RbMg4Sb3 in P4/mmm by r²SCAN+rVV10 -> conduction-band density-of-states effective mass 0.39 m₀, Nc at 300 K 6.1e+18 cm⁻³, energy difference between the first and second conduction bands 0.86 eV, hole effective mass mp* 0.65 m₀, valence band DOS mass 1.6 m₀, valence-band effective DOS at 300 K 5.1e+19 cm⁻³
RbPbNbS4 in P2_1/m by r²SCAN+rVV10 -> conduction-band density-of-states effective mass 3.8 m₀, Nc at 300 K 1.9e+20 cm⁻³, energy difference between the first and second conduction bands 0.00 eV, hole effective mass mp* 1.2 m₀, valence band DOS mass 1.9 m₀, valence-band effective DOS at 300 K 6.8e+19 cm⁻³